HSE06+D3(BJ) predicts that rhombohedral GeSbSe3 (space group R-3, rhombohedral) has a computed band gap Eg of 0.39 eV.
r²SCAN gives the (11-20) surface plane of rhombohedral La2CoMnO6 (slab thickness = 10.9 Å) a CBM depth below vacuum of 4.41 eV.
rev-vdW-DF2 predicts that tetragonal LaPbO (space group P4/nmm, tetragonal) has a cell volume per atom of 24.0 Å³ per atom.
r2SCAN+D4 gives a carbon-on-nitrogen substitution (C(N)) (site 3 of 3) in orthorhombic B3N2P (space group C222, orthorhombic) (1/8 substitution) a substitutional energy of 2.31 eV.
BEEF-vdW predicts that a strontium-on-calcium substitution (Sr(Ca)) in tetragonal Ca2RuIr3Si4 (space group P-4m2, tetragonal) (1/8 substitution) has an electronic density of states near the Fermi level (within about 0.4 eV) of 0.457 states/eV per atom.
r²SCAN gives tetragonal SrHfO3 (space group I4/mcm, tetragonal) a D_calc of 7.678 g/cc, an avg. NN distance rNN of 2.179 Å, a lattice parameter along the a axis of 5.733 Å, a unit cell dimension c of 8.267 Å and a mean interatomic distance between hafnium and its 6 nearest neighbouring atoms of 2.068 Å. Experimentally, SrHfO3 (perovskite) has a density of 7.74 g/cm³ (from unit-cell volume).
rVV10+SOC predicts that a sheet of FeCuO (space group P4/nmm) (2 layers) (remark: not the ground state) has a magnetic moment per atom of 1.08 μB per atom.
r²SCAN gives the (001) surface of HfFe4Ge6 (space group I-42m) (4.3 Å film) (remark: doubtful) a work function φ of 4.43 eV.
HSE predicts that the (100) surface plane of orthorhombic BeGeN2 (space group Pna2_1, orthorhombic) (slab thickness = 5.1 Å) has a CBM depth below vacuum of 2.94 eV.
GGA-PBEsol predicts that CsRbTlSb (space group Imm2) has a lattice parameter along the a axis of 4.613 Å, a b-axis lattice constant of 6.210 Å, a unit cell dimension c of 11.62 Å, a D_calc of 5.431 g/cc, an avg. NN distance rNN of 3.377 Å and a minimum nearest-neighbour distance of 2.973 Å.
HISS predicts that the (010) surface of Y6PdCu5 (space group Cmmm) (21.8 Å film) has a work function φ of 3.23 eV.
GGA-PBEsol gives orthorhombic ZrTa7Co2Ni2 (space group Cmm2, orthorhombic) a formation enthalpy of -0.25 eV atom⁻¹.
LDA predicts that the (010) surface of TiWNi2Si2 (space group P21/m) (9.0 Å film) (remark: doubtful: it includes the strain energy of another functional's geometry) has a surface energy of 2.98 J/m².
r2SCAN+rVV10 gives a neutral iron vacancy (V(Fe)) in trigonal Hf3FeCo2 (space group P-3m1, trigonal) (simulation box of 36 atoms) an electronic density of states near the Fermi level (within about 0.4 eV) of 0.473 states/eV per atom, a spin polarization near the Fermi level of 41.11 %, a net spin magnetic moment per cell of 11.41 μ_B and a largest local magnetic moment (spin contribution) of 1.371 μ_B.
GGA-PBEsol gives tetragonal Th2NBiO (space group I-4m2, tetragonal) an average electron effective mass of 0.29 m₀.
PBEsol+DMFT predicts that the (110) surface plane of tetragonal CoPtCuAl5 (space group P4mm, tetragonal) (slab thickness = 4.0 Å) has a highest long-lived on-site d-electron moment in the paramagnetic (PM) phase of 0.543 μ_B, a maximum short-time (τ = 0) d-shell moment of 1.425 μ_B and a quasiparticle mass enhancement factor m*/mb of 1.662.
r²SCAN gives Pd substituting for Nb in CrB-type NbB (space group Cmcm) (1 in 14) an electronic density of states near the Fermi level (within about 0.4 eV) of 0.295 states/eV per atom.
r²SCAN gives a cadmium-on-silver substitution (Cd(Ag)) in tetragonal AgCuAsO4 (space group I-4, tetragonal) (1/4 substitution) a substitutional energy of -1.50 eV.
EV93 gives the (10-10) surface plane of rhombohedral AuBi2Sb (space group R-3m, rhombohedral) (slab thickness = 3.7 Å) a work function φ of 3.80 eV.
GGA-PBEsol gives a neutral silicon vacancy (V(Si)) (next to 2 Si) in triclinic La3PtSi3 (space group P-1, triclinic) (28 atoms per supercell, pure elements as reference) a defect formation energy of 2.43 eV.
r2SCAN+rVV10 gives As substituting for Se (next to 1 Mn and 2 Pt) in a sheet of MnPt2Se6 (1 in 18) a substitutional energy of 1.13 eV.
r²SCAN predicts that rhombohedral Co2AgCu (space group R3m, rhombohedral) has an electronic density of states near the Fermi level (within about 0.2 eV) of 0.527 states/eV per atom, a mean Fermi speed of 5.306 10⁵ m/s, a spin polarization near the Fermi level of -49.07 % and a largest local magnetic moment (spin contribution) of 1.968 μ_B.
GGA-PBEsol predicts that NbGa5Se9 (space group P1) (middle pair) has a computed HOMO-LUMO gap of 0.046 eV.
r²SCAN gives monoclinic ordered Ba0.2Ca0.8Te0.4Se0.6 (space group Cm, monoclinic) (remark: doubtful) an average electron effective mass of 0.40 m₀.